Computed values

According to HSE06+D3(BJ), a neutral Sb vacancy (V$_\text{Sb}$) in N$_2$SbTe$_2$ in P$\bar{1}$ (35-atom cell, chemical potentials of the pure elements) (remark: doubtful: it includes the strain energy of another functional's geometry) has a defect formation energy of 0.4 eV. According to DFT (r2SCAN), a neutral C interstitial in Pd2AuAgSn4 in P-3m1 (32-atom cell) has a mean density of states in a window of roughly ±0.4 eV centred on E$_F$ of 0.366 states/eV per atom. At the DFT-PBEsol level, a film with its surfaces parallel to the (10$\bar{1}$0) planes of Fe$_3$Ga (≈13 Å thick, Fe → Ni substitution at the outermost Fe sites) shows a mean nearest-neighbour distance of 2.456 Å, a z$_{max}$ − z$_{min}$ of the atomic positions of 11.82 Å and a nearest-neighbour distance from a substitution site to the rest of the slab of 2.392 Å. According to PBEsol+D3(BJ), the (010) surface of Ca2CdSb2 in Cmc21 (8.6 Å film) has an IP of 3.3 eV. According to DFT-PBEsol, Bi$_4$Pt$_2$Rh in C2/m has an average volume per atom of 24 Å^3/atom. At the DFT-PBEsol level, NbTa$_6$(100) surface in C2/m (10.3 Å thick layer) shows a work function φ of 4.2 eV. At the rev-vdW-DF2 level, MoPt$_2$(100) surface in Immm (6.9 Å thick layer) shows a theoretical bandgap of 0.0 eV. At the DFT-PBEsol level, Bi$_3$InSe$_6$(010) surface in P2$_1$/m (4.1 Å thick layer) shows a surface formation energy of 0.2 J/m2.